Computed values

TaBr5 on Si-terminated TaSi2(10-12) was studied in rev-vdW-DF2 (remark: some starts fell apart, so it may be short-lived), where its nearest surface Si distance from adsorbate Ta equals 2.55 Å, its minimum Ta-Ta bond length between adsorbate and surface equals 3.37 Å, its nearest surface Si distance from adsorbate Br equals 2.38 Å, its nearest surface Ta distance from adsorbate Br equals 2.65 Å and its longest tantalum-bromine bond length in the adsorbate equals 2.87 Å.